Simulation summary

Formula, Symmetry, Case, Functional, Workfunction [eV]
PdAuAl₄(101), P4/mmm, 10.3 Å thick film, optB88-vdW, 4.28
Ti₂Nb₂CN₃(110), P4mm, 10.8 Å thick film, DFT-PBEsol, 3.29
Mg₃Sc₄Al(110), P4/mmm, 12.3 Å thick film, DFT-PBEsol, 3.88
ScGaAl, -, "(001) film, about 8 Å thick (on the ordered crystal's own axes), with Ge for the outermost Ga", DFT (LDA), 3.15
La4RhIn, C2/c, "(001) surface, 11.2 Å film", r2SCAN+SOC, 2.67
Zr2Ru3PdSi3, Amm2, "(010) surface, 10.9 Å film", r2SCAN+D3(BJ), 3.73
Nb4CoAs, P4/mcc, "(101) surface, 7.8 Å film", DFT-r2SCAN, 4.08
Ti4Nb2Mo, P-1, "(001) surface, 18.1 Å film", DFT-HSE06, 3.82
Zr2Co2Au, P4/mbm, "(100) surface, 6.9 Å film", DFT (LDA), 3.32
LaYInGa, F-43m, "(110) surface, 7.9 Å film", DFT-PBEsol, 3.46
La₆PtSe₅(010), C2/m, 12.8 Å thick film, r2SCAN+SOC, 2.50
ScNiSn, P-62m, "(10-10) surface, 6.2 Å film", BEEF-vdW, 3.88